Simulation summary

Q: What does DFT-PBEsol give for cubic PdRuSi₂ (Fm-3m) (on the lattice of RuPdGa2)?
A: The computed electronic band gap is 0.00 eV.

Task: estimate the hybrid DFT (HSE06) result for hexagonal BeNaP (P-6m2).
Answer: computed lowest direct band-gap energy E_dir 2.382 eV

Task: estimate the hybrid DFT (HSE06) result for CdGa2Se4 (P-42m).
Answer: mass per unit volume 5.126 g/cm³, mean NN distance 2.467 Å, length of lattice vector a 5.516 Å, lattice parameter c 6.046 Å and average nearest-neighbor distance at the 4-coordinate Cd site 2.642 Å
In experiments on CdGa2Se4 (defect chalcopyrite, I-4), the density is 5.32 g/cm³.

Q: What does HSE12 give for orthorhombic GaAg₃Ba₂ (Pmm2)?
A: The N(E) within ~0.2 eV of E_F is 0.444 states/eV per atom.

Q: What does DFT-PBEsol give for tetragonal AgCuB₂S₄ (I-4)?
A: The softest optical mode frequency at q = 0 (negative if unstable) is 65.90 cm-1.

Task: estimate the DFT (r2SCAN) result for orthorhombic strontium stannate (SrSnO₃) (Cmcm).
Answer: longest center-to-vertex distance in the Sr coordination polyhedron 2.634 Å

Q: What does DFT-PBEsol give for monoclinic TaLaCa₂O₆ (C2/m)?
A: The softest optical mode frequency at q = 0 (negative if unstable) is -38.62 cm-1, the average high-frequency dielectric constant is 4.510 and the polarization-averaged long-wavelength refractive index is 2.124.

Q: What does hybrid DFT (HSE06) give for rhombohedral HgCdS₂ (R3m) (at 1.5 GPa)?
A: The volumetric change is -2.361 %.